IrPtAg2Al4 in P4mm, no. 99, +3% axial strain in the [100] direction; r2SCAN+SOC; mean density of states in a window of roughly ±0.2 eV centred on E_F 0.293 states/eV per atom; total energy per atom referenced to zero strain 4.183 meV/atom; applied uniaxial stress (σ > 0 for tension) 1.904 GPa
MgPbZn2Te4 in Amm2, no. 38, same cell size and shape as MgCdZn2Te4; HSE06 hybrid DFT; mean nearest-neighbor separation 2.682 Å; mean Pb-site bond distance (CN = 4) 2.991 Å